First-principles data

crystal & system & theory & remark & dopant or impurity segregation energy, bulk W substitutional site as zero (negative if trapped) [eV] \\
\hline
Si at the W Σ3 (111) symmetric tilt GB with [1$\bar{1}$0] tilt axis (bcc) & on the most open W site of the GB, 1 solute/0.70 nm² & r2SCAN meta-GGA & this method missed its lab check & -0.33 \\